Simulation summary

Cr$_{2}$Nb$_{2}$O$_{9}$Sr (space group Cmc2$_{1}$) by PBE+U → volume 13.4 Å³ per atom
dhcp Pd, initially P63/mmc by PBE → bulk modulus 168 GPa [expt.: Pd (fcc, Fm-3m): bulk modulus 189 GPa (293 K, adiabatic)]
In2GaAlSe6 (space group Cm) by SevenNet-0 (machine-learned potential) → shear modulus (Hill average) 14.38 GPa, Young's modulus (Hill average) 38.82 GPa, Poisson's ratio (Hill average) 0.350, longitudinal speed of sound in a polycrystal 3.447 km/s, transverse speed of sound in a polycrystal 1.655 km/s, elastic Debye temperature 188.7 K
CdMgO$_{4}$Pb$_{2}$ (space group Pm), applied [001]–[010] shear of +5.4% by PW91 → calculated smallest direct gap 2.094 eV
Ga$_{2}$In$_{2}$SSe$_{3}$, freestanding sheet, +1.2% in-plane biaxial strain by PW91 (remark: doubtful) → ionization potential 6.09 eV
BN (space group P-6m2), (0001)-plane biaxial strain: +1.5% by r2SCAN → mean electron mass 0.83 electron masses
Si$_{4}$Ta$_{2}$TiW (space group Pmm2) by PET-OMAD-S (machine-learned potential) → shear modulus (Hill average) 53.13 GPa, Young's modulus (Hill average) 145.2 GPa, Poisson's ratio (Hill average) 0.367, longitudinal speed of sound in a polycrystal 5.090 km/s, transverse speed of sound in a polycrystal 2.335 km/s, elastic Debye temperature 317.4 K
S$_{3}$SeSn$_{2}$ (space group Pm) by LDA (remark: doubtful) → mean electron mass 0.31 electron masses